Calculated properties

Q: What does revTPSS give for cubic Ti6Sc2N (Fm-3m)?
A: The average DOS within approximately ±0.2 eV of the Fermi level is 1.271 states/eV per atom.

Q: What does SG4 give for NiCo2Ge2 (P4/mbm) (at 10 GPa)?
A: The average DOS within approximately ±0.2 eV of the Fermi level is 0.667 states/eV per atom.

Q: What does r²SCAN give for MgSc2HfO (P4/mmm)?
A: The average DOS within approximately ±0.2 eV of the Fermi level is 0.615 states/eV per atom.

Task: estimate the r2SCAN+rVV10 result for Nb3Ni2 (P63/mmc) (+3.38% shear strain between [11-20] and [0001]).
Answer: average DOS within approximately ±0.2 eV of the Fermi level 1.108 states/eV per atom, energy relative to the unstrained structure 4.428 meV/atom and shear stress τ 2.522 GPa

Q: What does optB88-vdW give for cubic CuNi (Pm-3m) (keeping the IrCu lattice)?
A: The average DOS within approximately ±0.2 eV of the Fermi level is 1.829 states/eV per atom, the mean Fermi speed is 1.662 10⁵ m/s, the DOS spin polarization near EF is -55.24 % and the maximum local spin moment is 0.214 μ_B.

Q: What does PBEsol+SOC give for tetragonal ZnZrMg (P4/nmm)?
A: The average DOS within approximately ±0.2 eV of the Fermi level is 0.575 states/eV per atom.

Q: What does r²SCAN give for RuAgPtNiAl4 (Pmmm)?
A: The average DOS within approximately ±0.2 eV of the Fermi level is 0.274 states/eV per atom.

Q: What does r²SCAN give for hexagonal Ir6WTi (P-6m2)?
A: The average DOS within approximately ±0.2 eV of the Fermi level is 0.367 states/eV per atom, the GH is 207.6 GPa, the isotropic Young's modulus in the Voigt–Reuss–Hill (VRH) scheme is 520.0 GPa, the second-order elastic constant C11 is 649.9 GPa, the second-order elastic constant C12 is 205.2 GPa and the second-order elastic constant C13 is 184.9 GPa.

Q: What does PBEsol+SOC give for tetragonal NiPdPt2Co2 (P4mm) (+0.75% biaxial strain parallel to (001))?
A: The average DOS within approximately ±0.2 eV of the Fermi level is 1.172 states/eV per atom, the maximum local spin moment is 1.883 μ_B and the largest orbital moment magnitude on any atom is 0.094 μ_B.

Q: What does mBEEF give for orthorhombic Al5CuFeLa (Imm2) (shear strain of +4.5% between the [001] and [010] directions)?
A: The average DOS within approximately ±0.2 eV of the Fermi level is 0.485 states/eV per atom.

Task: estimate the HSE result for LiYbAg2Sb2 (P-3m1) (-3% biaxial strain in the (0001) plane).
Answer: average DOS within approximately ±0.2 eV of the Fermi level 0.327 states/eV per atom

Task: estimate the mBEEF result for tetragonal Mo3C2 (P4/mbm).
Answer: average DOS within approximately ±0.2 eV of the Fermi level 0.600 states/eV per atom